Calculated properties

Within r2SCAN, Cu₃PdZn₄ in P4/mmm, #123 is found to have a plasma frequency of 8.59 eV, an RMS Fermi velocity of 11.6 ×10⁵ m/s, a ρ0λ product of 7.87 ×10⁻¹⁶ Ω m², a lowest Drude plasma frequency of 8.36 eV, a maximum plasma frequency of 8.70 eV and a ρλ along the most favorable axis of 7.65 ×10⁻¹⁶ Ω m². Within r2SCAN+rVV10, C₃₀H₂₆MnN₄O₄S₂ in P1̄, #2 is found to have a convex hull distance ΔE_hull of 223 meV per atom, an energy of cohesion of 5.09 eV per atom and a ρ_calc of 1.54 g/cm^3. Within r2SCAN+rVV10 shifted to the HSE06 gap, elpasolite cesium sodium lanthanum chloride in Fm3̄m, #225 is found to have a photon energy hν at the 10 per micron onset of direct absorption of 6.71 eV, a 589 nm absorption coefficient due to k-conserving transitions of 0.00 per μm and a maximum theoretical PV efficiency for a 0.5-micrometer-thick absorber (direct absorption only) of 0.0 %. Ge₂MnRhSr in I4̄m2, #119 was studied in r2SCAN, where its second-order elastic constant C11 equals 147 GPa, its second-order elastic constant C12 equals 44.5 GPa, its second-order elastic constant C13 equals 53.5 GPa, its second-order elastic constant C33 equals 110 GPa, its second-order elastic constant C44 equals 60.7 GPa and its second-order elastic constant C66 equals 49.1 GPa.